Computed values

According to PET-OMAD-S (machine-learned potential), 15R-ZnS [R3m, no. 160] (initially R3m, polymorph 2) has an energy relative to the R3m (form 1) structure of 0.15 meV/atom.
According to Stillinger-Weber (force field), CdS [R3m] (started as R3m (form 2)) has an energy relative to the R3m (form 1) structure of 0.00 meV/atom.